Simulation summary

hybrid DFT (HSE06) run on monoclinic AlGa3In2N6 (Pm, #6), neutral In_Ga defect (site 1 of 3), 24-atom supercell finished: calculated widest gap near the Fermi level = 1.641 eV, calculated gap between filled and empty levels = 1.641 eV
DFT (LDA) run on orthorhombic Zr3HfO8 (Amm2, #38) finished: calculated widest gap near the Fermi level = 4.048 eV, calculated gap between filled and empty levels = 4.048 eV
PBE0 run on triclinic Mn3Na2O7 (P-1, #2) finished: calculated widest gap near the Fermi level = 4.189 eV, calculated gap between filled and empty levels = 4.189 eV, largest spin moment on one atom = 2.962 μB
DFT (PBEsol) run on triclinic Hf4S7O (P1, #1) finished: calculated widest gap near the Fermi level = 1.016 eV, calculated gap between filled and empty levels = 1.016 eV